Calculated properties

At the PBE level, Ga4 N3 P1 in P-43m, #215 shows a volume of 14 Å³ per atom.
At the SevenNet-l3i5 (machine-learned potential) level, Mg2ZnCd3O6 in Cm shows a volume of 15 Å³ per atom.
At the PBEsol level, Hf2 Mo1 O10 W1 in Cm, #8 shows a formation energy of -2.6 eV per atom.
At the PBEsol level, Mn1 Si4 Ta1 in C2/m, #12 (remark: doubtful: it includes the strain energy of another functional's geometry) shows a formation energy of -0.4 eV per atom.